monoclinic BaZnSbF7 (P21/c, #14)
functional: r²SCAN
electron density of states mass: 6.7 m_e
effective density of conduction states at 300 K: 4.4e+20 per cm³
distance to the next conduction band: 0.00 eV
hole mass: 3.1 m_e
hole density of states mass: 3.8 m_e
effective density of valence states at 300 K: 1.8e+20 per cm³